First-principles data

At the r2SCAN+rVV10 level, a top Al atom (originally bonded to 3 O and 3 F) carrying 3 NMe2 (the surface has 3 F fewer) on fluorinated α-Al$_2$O$_3$(0001), θ(F) = 15.3 nm⁻² (surface unit cell of 1.37 nm²) shows a Bader charge on Al of 2.52 e, a sum of the Bader charges of the ligands of -2.40 e, a displacement of the Al atom toward the vacuum of 2.69 Å, a d$_{min}$(Al–surface) of 1.86 Å and a residual coordination number of the Al atom to the surface of 1.

At the RPBE-D3(0) on r2SCAN+rVV10 geometries level, one Cl$_2$ molecule on free-standing nanoporous graphene (one C6 ring removed, 6 edge atoms each passivated by one H) (remark: r2SCAN+rVV10 missed its lab check on the few such cases measured; Cl comes free of the sheet; one such state, which may not be the lowest) shows an energy relative to the free gas (dissociated) of -0.66 eV.

At the rev-vdW-DF2//r2SCAN+rVV10 level, Si(OEt)4 adsorbed on α-cristobalite SiO2(101) with 4.9 Si-CH3 per nm² (intact molecule, surface coverage 0.61 nm^-2) (remark: not checked against measurements) shows an adsorbate binding energy E$_b$ (more negative = stronger binding) of -0.53 eV.

According to ωB97M-V/SMD//B3LYP-D4 with no outer waters, the aqueous equilibrium [WO2(C2H4NO2)(OH)(H2O)] + C2H5NO2 ⇌ [WO2(C2H4NO2)(C2H5NO2)(OH)] + H2O (ligand, in any protonation state: glycinate) (remark: not checked against measurements, and ωB97M-V/SMD's mean absolute error on binding constants is 8.1 log units) has a log K at 25 °C of 2.9 and a standard Gibbs energy of reaction (Δ$_r$G°) at 25 °C of -16.6 kJ mol⁻¹.

According to HSE06 ΔSCF on r2SCAN geometries, an In atom (with a share of the trapped electrons; neighbours O at 2.08, 2.17 and 2.26 Å; nearest metal Ga at 2.64 Å; 1.57 Å from the defect) at an O vacancy holding one H (charge -1; as H on metal; the missing O was bonded to 1 In, 1 Ga and 1 Zn; nearest metals In at 1.6 Å, Ga at 1.7 Å, Zn at 2.5 Å, Zn at 2.7 Å and Ga at 3.7 Å) in a-InGaZnO$_4$ (remark: not checked against measurements; a learned potential made the glass; metals trap two of the electrons, and in HSE06 such forms are almost never as stable as charge +1; without the cell's charged background, about 0.2 eV higher per unit of positive charge) has an In 3d binding energy relative to the average for indium in the defect-free film of -0.09 eV.

At the DFT-PBEsol level, the band of the antisymmetric C-H stretch of CH2 bonded to C and Si (mixed with the antisymmetric C-H stretch of CH2 bonded to two C; one mode per cell) at the reacting site after the step Si-H* + Si(nPr)(OMe)3 → Si-Si(nPr)(OMe)2* + MeOH on H/Si(100)-(2×1) at 1 ML coverage (one H on each dimerized Si) (1.2 nm² supercell) (remark: not checked against measurements; the product may have lower forms; rough, from few k-points) shows an in-plane infrared intensity I$_x$ + I$_y$ per cell of 13 km/mol.

According to DFT (r2SCAN), the $\mathrm{Mg_{Al}}$ defect in rhombohedral lanthanum aluminum oxide (R$\bar{3}$c) (charge state -1) has an average partial charge from Bader analysis of 6 oxygen atoms 2.0 Å away from the defect center of -1.52 e, an average partial charge from Bader analysis of 2 lanthanum atoms 3.2 Å away from the defect center of 2.14 e, an average partial charge from Bader analysis of 6 lanthanum atoms 3.3 Å away from the defect center of 2.14 e and an average partial charge from Bader analysis of 2 aluminum atoms 3.8 Å away from the defect center of 2.51 e.

According to transition-state theory on optB88-vdW//r2SCAN+rVV10, the reaction [C5H6O2]H* + HfCp(OMe)3 → [C5H6O2]Hf(C5H5)(OMe)2* + MeOH (HfCp(OMe)3 = (cyclopentadienyl)trimethoxohafnium) at a full inhibitor layer of acetylacetone (enol) (bound by Hacac → C5H7O2* + ½ H2; 2.5 per nm²) on clean Ru(0001) (1.57 nm² slab cell, gas phase at 10 Pa) (remark: not checked against measurements; with estimated vibrations) has a log10 of the net rate per site in s⁻¹ at 150 °C, for this reaction in the absence of competing ones of -3.5, a log10 of the net rate per site in s⁻¹ at 250 °C, for this reaction in the absence of competing ones of -4.1 and a log10 of the net rate per site in s⁻¹ at 350 °C, for this reaction in the absence of competing ones of -4.4.

At the DFT (r2SCAN) level, the recoil ejection of N from the surface of clean GaN(10$\bar{1}$0) surface (kick 25° from the outward normal at a random open azimuth to the N atom, which has 3 N-Ga bonds to the surface and is outermost, 0.99 nm² cell at 0 K) (remark: not checked against measurements) shows a ΔE for removal of neutral N to infinity (all atoms frozen) of 6.89 eV.

According to B3LYP-D4/C-PCM with no outer waters, [Pb(H$_2$O)$_6$]²⁺ in aqueous solution (distorted pentagonal pyramidal, singlet) has an O–H bond length for the most positively charged H of 0.972 Å, a zero-point energy of 370.8 kJ mol⁻¹ and a CN of Pb of 6.

According to PBEsol on r2SCAN geometries, Tl replacing In at the coherent twin interface with (111) twin plane in indium(III) arsenide (F$\bar{4}$3m) (rotational twin, defect charge q = 0) (remark: not checked against measurements) has an E$_{seg}$ at the site nearest the fault plane, negative for binding of -0.003 eV.

According to r2SCAN+rVV10, the etch step *Hf + *OH + HCl(g) + H2O(g) → *Hf-Cl + H2O(g) + H2O(g) (HCl turning OH into H2O, with H2O as the proton's relay) on hydroxylated monoclinic HfO$_2$($\bar{1}$11) slab with surface densities of 2.3 terminal OH, 2.3 bridging OH and 2.3 H$_2$O per nm² (surface unit cell of 1.31 nm²) (remark: not checked against measurements; no saddle was found; the barrier from the intact adsorbed state is unknown) has an energy barrier from the start of the reaction path of 0.00 eV and a highest overall barrier between any state and a later state, with the desorption step counted of 1.63 eV.

At the rev-vdW-DF2 level, CH2 adsorbed on Co(0001) shows a d$_{min}$(C–Co), adsorbate C to surface Co of 1.94 Å, a d$_{min}$(H–Co), adsorbate H to surface Co of 1.74 Å and a longest C–H bond in the adsorbed species of 1.17 Å.

According to r2SCAN-D4//ωB97X-D3(BJ), the gas-phase ligand exchange via proton transfer NbF$_5$ + CH$_3$CH(CH$_3$)OH → Nb(CH$_3$CH(CH$_3$)O)F$_4$ + HF (remark: the same calculation in ωB97M-V missed its lab check on activation energies; the saddle lies below the separated products) has a ΔH‡ (298 K, singlet path, vs. separated reactants) of -18.2 kJ mol⁻¹.

According to r2SCAN+rVV10, Mg/Nb co-doped rocksalt GaN with 25% Mg and 12.5% Nb on the cation sites (stress-free, Ga$_{30}$Mg$_{12}$Nb$_6$N$_{48}$ SQS supercell, one configuration) has an effective coordination number of Ga of 5.7, a mean bond length of gallium atoms of 2.110 Å, an effective coordination number of Nb of 5.4, a mean bond length of niobium atoms of 2.078 Å, an effective coordination number of Mg of 5.9 and a mean bond length of magnesium atoms of 2.189 Å.

At the LAK on r2SCAN geometries level, an O atom (bonded to 3 Ga; 2.86 Å from the defect) at an O vacancy (charge +2; the missing O was bonded to 1 In and 2 Ga; nearest metals In at 2.2 Å, Ga at 3.0 Å, Ga at 3.0 Å, Zn at 3.1 Å and Ga at 3.4 Å) in amorphous In-Ga-Zn oxide (In:Ga:Zn = 1:1:2) (remark: such values missed their lab check; a learned potential made the glass) shows a nuclear quadrupole coupling constant C_Q of ¹⁷O of 5.05 MHz.